Sc5RuAg4 in P4/mmm, No. 123; r2SCAN; average imaginary part of the interband relative permittivity (800–2500 nm): 18
SrSnSb in P4/nmm; r²SCAN+rVV10; average imaginary part of the interband relative permittivity (800–2500 nm): 6.0
Hf2ZrAu6 in C2/m; r2SCAN; average imaginary part of the interband relative permittivity (800–2500 nm): 29
UCoAs2 in P4/nmm, No. 129; r2SCAN; average imaginary part of the interband relative permittivity (800–2500 nm): 25
Cu4AuAl in C2/m; r2SCAN; average imaginary part of the interband relative permittivity (800–2500 nm): 24
Ca3MgPt8 in R3m, No. 160; r2SCAN; average imaginary part of the interband relative permittivity (800–2500 nm): 40
BaPdGeSi2 in I4mm, No. 107; r2SCAN; average imaginary part of the interband relative permittivity (800–2500 nm): 31
Sc3Zn2Ga4 in C2/m, No. 12; r2SCAN; average imaginary part of the interband relative permittivity (800–2500 nm): 22
LaPd6Zn in P4/mmm, No. 123; r2SCAN; average imaginary part of the interband relative permittivity (800–2500 nm): 33
YSc2Ga9 in P4/mmm, No. 123; r2SCAN; average imaginary part of the interband relative permittivity (800–2500 nm): 29
Hf2V3Mo in R-3m, No. 166; r2SCAN; average imaginary part of the interband relative permittivity (800–2500 nm): 49
Ca3Ag2Ge4 in C2/m, No. 12; r2SCAN; average imaginary part of the interband relative permittivity (800–2500 nm): 19
Ca4GaSi3 in Pmm2, No. 25; r2SCAN; average imaginary part of the interband relative permittivity (800–2500 nm): 8.0
Zn2Ga5 in R-3m, No. 166; r2SCAN; average imaginary part of the interband relative permittivity (800–2500 nm): 73
Sc2RuGa in P4/mmm, No. 123; r2SCAN; average imaginary part of the interband relative permittivity (800–2500 nm): 24
LaIr2GaGe in P4/nmm; r2SCAN; average imaginary part of the interband relative permittivity (800–2500 nm): 25
Ca3Pt2Ge3 in Cmcm; r2SCAN; average imaginary part of the interband relative permittivity (800–2500 nm): 23
Co2FeGe in P4/mmm, No. 123; r2SCAN; average imaginary part of the interband relative permittivity (800–2500 nm): 24
La3Ag2Zn2Si4 in Immm, No. 71; r2SCAN; average imaginary part of the interband relative permittivity (800–2500 nm): 24
MgPt2P in Pnma, No. 62; r2SCAN; average imaginary part of the interband relative permittivity (800–2500 nm): 26
YSc2Pd9 in P4/mmm, No. 123; r2SCAN; average imaginary part of the interband relative permittivity (800–2500 nm): 8.0
MoFeNi2 in I4/mmm, No. 139; r2SCAN; average imaginary part of the interband relative permittivity (800–2500 nm): 47
Y3Pd12Al in P4/mmm; r2SCAN; average imaginary part of the interband relative permittivity (800–2500 nm): 22
V2AlC MAX phase in P63/mmc, No. 194; r2SCAN; average imaginary part of the interband relative permittivity (800–2500 nm): 23
Sc2Ga in P63/mmc, No. 194; r2SCAN; average imaginary part of the interband relative permittivity (800–2500 nm): 23
Ta6CN2 in P-31m, No. 162; r2SCAN; average imaginary part of the interband relative permittivity (800–2500 nm): 25
SrYNi2Ge4 in Amm2; r2SCAN; average imaginary part of the interband relative permittivity (800–2500 nm): 24
CaLaAu4Zn2 in P4/mmm, No. 123; r2SCAN; average imaginary part of the interband relative permittivity (800–2500 nm): 43
Sc3NiIr in Pmmn, No. 59; r2SCAN; average imaginary part of the interband relative permittivity (800–2500 nm): 29
YScTa2Ge2 in P4mm, No. 99; r2SCAN; average imaginary part of the interband relative permittivity (800–2500 nm): 20
Sc6Rh2Sn in Immm; r2SCAN; average imaginary part of the interband relative permittivity (800–2500 nm): 38
ZrIr4Zn2Sn in P4/mmm, No. 123; r2SCAN; average imaginary part of the interband relative permittivity (800–2500 nm): 36